| crystal | space group | theory | crystallographic density Dx [g cm⁻³] | average nearest-neighbor distance [angstrom] | lattice parameter a [angstrom] | unit-cell parameter c [angstrom] | mean bond length between the Al site and its 4 nearest neighbours [angstrom] |
|---|---|---|---|---|---|---|---|
| Al2NP | P-4m2 | GGA-PBEsol | 2.783 | 2.058 | 3.476 | 4.885 | 2.136 |